DFT results

DFT-LDA predicts that ordered Cd0.75Hg0.25Te (space group P-43m) has an energy of mixing from CdTe and HgTe in the F-43m structure of 3.317 meV/atom.